{"compound": "orthorhombic LaNi4Si (041)", "space_group": "Cmmm", "system": "nonmagnetic calculation", "method": "LDA", "electron work function [eV]": 3.96}
{"compound": "ZrPtSi", "space_group": "Pnma", "system": "(013) surface", "method": "r2SCAN", "electron work function [eV]": 4.22}
{"compound": "Zr4PdGa", "space_group": "I422", "system": "(100) surface", "method": "r2SCAN", "electron work function [eV]": 3.25}
{"compound": "rhombohedral As3Se4 (0001)", "space_group": "R-3m", "method": "r2SCAN+D4", "electron work function [eV]": 4.49}
{"compound": "trigonal SbTe2 (10-11)", "space_group": "P-3m1", "method": "rev-vdW-DF2", "electron work function [eV]": 4.80}
{"compound": "monoclinic Hf3NiGe3 (20-1)", "space_group": "C2/m", "system": "nonmagnetic calculation", "method": "PBEsol", "electron work function [eV]": 4.48}
{"compound": "A15 Nb3In (221)", "method": "r2SCAN", "electron work function [eV]": 3.94}
{"compound": "orthorhombic LaGeSb (131)", "space_group": "Cmcm", "method": "r2SCAN", "electron work function [eV]": 3.61}